Computed values

At the LDA level, monoclinic HfSnS4 (space group P2/m, No. 10) (remark: doubtful: it includes the strain energy of another functional's geometry) shows a mixing energy relative to HfS2 and SnS2 in the P-3m1 structure of 68.17 meV per atom.